Computed values

| compound | symmetry | theory | result |
|---|---|---|---|
| V6WCr2 | #2 | r2SCAN | states at the Fermi level per eV per atom of its element (V 3d) 1.03; states at the Fermi level per eV per atom of its element (W 5d) 0.45; states at the Fermi level per eV per atom of its element (Cr 3d) 0.59 |
| IrTe2 | C2/m | r2SCAN | states at the Fermi level per eV per atom of its element (Ir 5d) 0.18; states at the Fermi level per eV per atom of its element (Te 5s) 0.021; states at the Fermi level per eV per atom of its element (Te 5p) 0.14 |